Calculations on a (001)-oriented surface of Sn5SrBa4O15 in P4/mmm, no. 123 (SnO2 termination above SrO and, on the other side, BaO termination above SnO2, BaO, SnO2, BaO, SnO2 and BaO) with DFT (r2SCAN) yield a mean E_surf of 1.19 J/m^2, an offset of occupied surface levels above the VB edge of 0.14 eV, an energy separation of unfilled surface states below the conduction-band bottom of 0.73 eV and an average isotropic surface stress (positive = tensile) of 2.1 N/m.